Task: estimate the r²SCAN result for the (111) surface of Au4SnSb3 in Pm-3m (ending in Au (out of 4 Au) over SnSb2 (out of SnSb3) and 4 Au).
Answer: electron work function 4.40 eV

Q: What does r²SCAN give for a (0001)-oriented B8 aluminum arsenide surface (terminated by a half-occupied layer of As, with Al beneath)?
A: The mean of the two principal surface stresses (tension positive) is 0.6 N/m.